Simulation summary

At the PBEsol on r²SCAN geometries level, the O primary knock-on atom (PKA) in hafnium oxide (monoclinic baddeleyite structure, axes a < b < c, β = 99°, bonded to 3 Hf, 192-atom cell at 0 K, kicked about 3° off the line of one of its bonds, away from that neighbour, 33° from pointing at a bonded neighbour, 112° from the c axis, on a line that passes 1.0 Å from the O atom 2.3 Å ahead, one trajectory after a recoil of 29.7 eV) (remark: not checked against measurements) shows an energy stored in the relaxed damage of 4.64 eV.

According to HSE06 on r²SCAN geometries, the O primary knock-on atom (PKA) in alumina (corundum, CN = 4 (Al), 190 atoms, 0 K, one run with E_PKA = 24.8 eV, direction [-0.2 -0.8 1 -0.17], 61° off a PKA-to-ligand vector, impact parameter b = 0.9 Å to Al 3.1 Å ahead) (remark: not checked against measurements) has an energy stored in the relaxed damage of 11.18 eV.

According to PBEsol on r²SCAN geometries, the N primary knock-on atom (PKA) in silicon nitride (beta-Si3N4 lattice, 182 atoms, 0 K, site with 3 Si nearest neighbours and on no triad axis, [-0.17 0.03 0.14 1] knock-on at 56° to an outgoing bond vector, extrapolating to pass 1.4 Å from a Si site after 1.0 Å, single run at recoil energy 20.6 eV) (remark: not checked against measurements) has an energy stored in the relaxed damage of 9.12 eV.

At the r²SCAN molecular dynamics level, the Si primary knock-on atom (PKA) in hexagonal silicon carbide (space group P6_3mc) (4H, one of the symmetry-inequivalent sites, CN = 4 (C), 192-atom box, 0 K, PKA directed toward a NN ~3° off the bond line, 3° to the closest NN direction, 109° to c, impact parameter b = 0.1 Å for C at 1.9 Å downrange) (remark: not checked against measurements) shows an energy stored in the relaxed damage (after a recoil of 22.6 eV) of 6.51 eV and an energy stored in the relaxed damage (after a recoil of 24.8 eV) of 12.07 eV.

According to r²SCAN molecular dynamics, the O primary knock-on atom (PKA) in cubic magnesium oxide (space group Fm-3m) (6-fold coordinated by Mg, 184 atoms in the cell, 0 K, knock-on direction ≈3° from [110] and 44° from an outward bond vector, O atom 3.0 Å ahead and 0.2 Å off that line) (remark: not checked against measurements) has an energy stored in the relaxed damage (after a recoil of 20.6 eV) of 10.06 eV.

At the r2SCAN level, the N primary knock-on atom (PKA) in hexagonal aluminum nitride (space group P6_3mc) (WZ, PKA coordinated by 4 Al, 192 atoms, 0 K, [0.19 0.81 -1 0.17] recoil, 14° to a PKA→bonded neighbor vector, impact parameter b = 0.4 Å for Al 1.8 Å downrange, single run, E_PKA = 61.6 eV) (remark: not checked against measurements) shows an energy stored in the relaxed damage of 9.60 eV.

At the RPBE on r²SCAN geometries level, the Ge primary knock-on atom (PKA) in cubic ordered Si0.5Ge0.5 (space group F-43m) (4-fold coordinated by Si, 144 atoms in the cell, 0 K, knock-on direction ≈3° from [111] and 68° from an outward bond vector, Si atom 4.1 Å ahead and 2.1 Å off that line, one run with recoil energy 13.1 eV) (remark: not checked against measurements) shows an energy stored in the relaxed damage of 5.63 eV.

According to HSE06 on r²SCAN geometries, the Si primary knock-on atom (PKA) in silica (α-quartz form, 0 K, 180-atom system, one knock-on event transferring 29.7 eV in the [-0.76 1 -0.24 0.7] direction to an atom with 4 bonded O neighbours, aimed 9° away from one, initial line of flight missing the O site 1.6 Å ahead by 0.2 Å) (remark: not checked against measurements) has an energy stored in the relaxed damage of 9.42 eV.

According to r²SCAN molecular dynamics, the C primary knock-on atom (PKA) in cubic carbon (space group Fd-3m) (PKA coordinated by 4 C, 184-atom supercell, 0 K, recoil direction [-1 -0.48 0.9], 16° from the direction to a bonded neighbor, impact parameter 0.4 Å with the C atom 1.5 Å ahead) (remark: not checked against measurements; run without spin, though a magnetic state lies lower) has an energy stored in the relaxed damage (after a recoil of 56.3 eV) of 16.54 eV.